First-principles data

1. AgInSe2 (silver indium diselenide) (R3m), (11-20) surface, 8.6-Å-thick slab: HSE06 calculated band gap 1.54 eV; vs experimental value: bulk AgInSe2 (chalcopyrite, I-42d): band gap 1.24 eV (300 K)
2. Ca2AuAg (Fm-3m), Pb substituting for Au, 1 in 8: r2SCAN (remark: doubtful) substitution energy 0.15 eV
3. intermetallic VRh3 (Pm-3m), (1 1 1) surface, 8.7-Å-thick slab: PBEsol density of states within about 0.2 eV of the Fermi level 1.083 states/eV per atom
4. MgCdZnO3 (magnesium cadmium zinc oxide) (P-4m2), neutral vacant Zn site (Va_Zn), 48-atom cell, μ_i = μ_i(pure element): mBEEF (remark: doubtful: it includes the strain energy of another functional's geometry) defect formation energy 5.74 eV
5. SrLaAuSTe2 (Cmcm), Na substituting for Sr, 1 in 6: PBEsol substitution energy 2.53 eV
6. intermetallic Fe2Pt2PdNi2 (C2/m), (1 0 0) surface, 8.1-Å-thick slab: PBEsol net moment 1.22 μB/atom
7. intermetallic Sc5PdNi4 (P4/mmm), (1 1 0) surface, 6.7-Å-thick slab: r2SCAN mean distance to the nearest neighbour 2.640 Å, distance between the film's outermost nuclei 4.601 Å, shortest distance between two atoms 2.514 Å
8. PbCd2ZnSe4 (lead cadmium zinc selenide) (Cm), (0 1 0) surface, 6.4-Å-thick slab: r2SCAN calculated smallest direct gap 1.950 eV
9. intermetallic TiCuAl6 (Cmmm): r2SCAN+rVV10 density of states within about 0.4 eV of the Fermi level 0.323 states/eV per atom
10. MgMnF4 (C2/c), (001) surface, 3.6 Å film: vdW-DF2 net moment 0.83 μB/atom
11. TaIrSi (Pnma), W substituting for Ta, 1 in 8: r2SCAN density of states within about 0.4 eV of the Fermi level 0.316 states/eV per atom
12. Be4B (tetraberyllium boride) (P4/nmm), neutral antisite B on the Be sublattice (B_Be) (11-fold site), 40-atom supercell, B-rich conditions: MS-B86bl defect formation energy 1.20 eV
13. SnGeSi4 (P-3m1): r2SCAN density of states within about 0.4 eV of the Fermi level 0.086 states/eV per atom
14. Pb3S2Br2, (001)-cut slab, thickness ≈ 8 Å, indices referred to the ordered cell, Cl substituted for the outermost Br: HSE06 ionization energy 5.85 eV
15. ZrTi4VN6 (zirconium titanium vanadium nitride) (P1), neutral antisite vanadium on the Ti sublattice (site 4 of 4), 36-atom cell, μ_i = μ_i(pure element): PBEsol defect formation energy 1.48 eV
16. ZrSSe (Pmn21), sheet, 3 layers: LDA hole mass (harmonic mean over directions) 0.179 m_e